- (11$\bar{2}$0) Ga1 Ti1 Zn1 surface (space group No. 187), film thickness 4.2 Å: r²SCAN mean NN distance 2.693 Å, geometric slab thickness excluding atomic radii 2.644 Å, minimum distance between any two atoms 2.678 Å
- Ca2 Ga2 O5 (space group No. 46), selenium replacing oxygen (6-fold site), 1 in every 20 substituted: r²SCAN+D4 ΔE$_{sub}$ 5.35 eV
- Ag2Cr2O7 (space group P-1), Mg substituting for Ag (5-fold site), 1 in 8: PBEsol ΔE$_{sub}$ -4.39 eV
- (110) Al1 Ni1 Sc2 surface (space group No. 123), film thickness 6.8 Å: PBEsol work function Φ 3.90 eV